Formula, Symmetry, Functional, Result
La₂O₂Se, "I4/mmm, tetragonal", r²SCAN, basal-plane hole effective mass 0.60 m_0; effective mass of holes in the c direction 2.5 m_0
Pd₂PTe₂, "P6₃/mmc, hexagonal", r2SCAN+rVV10, minimum palladium–phosphorus bond distance d_min 2.60 Å; minimum palladium–tellurium bond distance d_min 2.66 Å
Rb₃LiPu₂O₉, "P-3m1, trigonal", r2SCAN+U, formation energy per atom -2.2 eV/atom
K₂Si₂O₅, "Cc, monoclinic", r2SCAN with spin–orbit coupling, E_g (r2SCAN+SOC) 5.09 eV